First-principles data

r²SCAN+D4 predicts that Au_{Zn} (site 3 of 5) in Be5Zn5S8Te2 in No. 8 (1-in-10 replacement) (remark: doubtful) has a net spin moment of the cell of 0.289 μB and a largest spin moment on one atom of 0.046 μB.
PBEsol+SOC predicts that B_{C} in MnC4N6 (Mn(dca)2) in No. 136 (12.5% B doping) (remark: not the ground state) has a net spin moment of the cell of 8.997 μB, a largest spin moment on one atom of 4.420 μB and a largest orbital moment on one atom, in size of 0.027 μB.
v2-sregTM predicts that Au_{Ni} in cubic nickelous oxide (3.7% Au doping) (remark: not the ground state; doubtful: the moment doesn't fit the electron count, so bands are partly filled on this k-mesh) has a net spin moment of the cell of 50.65 μB and a largest spin moment on one atom of 1.663 μB.
PBEsol predicts that Co_{Sn}× in CoPt9Sn2 in No. 123 (periodic cell with 24 atoms) (remark: not the ground state; doubtful) has a net spin moment of the cell of 10.24 μB.